formula, symmetry, theory, remark, result
SrCaP4O8, Cm, rev-vdW-DF2, -, hole mass (harmonic mean over directions) 1.222 m_e; median energy of the optical transitions 7.527 eV
Cs2NaInCl6, Fm-3m, r2SCAN, doubtful, hole mass (harmonic mean over directions) 1.708 m_e